Calculated properties

Task: estimate the DFT (r2SCAN) result for W<sub>2</sub>Mo<sub>5</sub>N<sub>7</sub> (space group No. 187) (+2% biaxial strain in the (0001) plane).
Answer: lattice constant a 2.923 Å, lattice constant c 19.79 Å, density 10.72 g/cm³, mean distance to the nearest neighbour 2.187 Å, shortest distance from N to its first shell of neighbours 2.169 Å and longest distance from N to its first shell of neighbours 2.241 Å

Q: What does DFT (r2SCAN) give for Ga3SbAs2 (space group I-4m2) (remark: without LO-TO splitting)?
A: The highest zone-center phonon is 254 cm-1.

Task: estimate the DFT-LDA result for Cs<sub>2</sub>NaFeF<sub>6</sub> (space group No. 225).
Answer: magnetic moment 0.5 μB/atom

Task: estimate the DFT (PBEsol) result for SnGeSi (space group No. 12).
Answer: formation energy 0.1 eV/atom